Simulation summary

[DFT (r2SCAN)] (30-34) twin boundary in WC-type WC (remark: not checked against measurements; a lower structure may exist): GB energy = 3.455 J/m2, area-normalised excess volume = 0.28 Å